Simulation summary

With GGA-PBEsol, we obtain for PtNiCoSi6 (space group Imm2) a mean Pt–neighbor distance (8 nearest neighbors) of 2.469 Å.